Simulation summary

Compound, Case, Functional, Length of the shorter of the two new C–C bonds in the product [Å], "C–C interatomic distance in the product geometry, longer of the two new bonds [Å]"
otherwise H-covered 4H-SiC(000-1), "reaction C2H2(g) → C2H2* (addition to dangling bonds; one C atom bonds to each site) at two neighbouring top atoms (bare C and bare C), surface cell area 0.98 nm²", r2SCAN+rVV10, 1.52, 1.53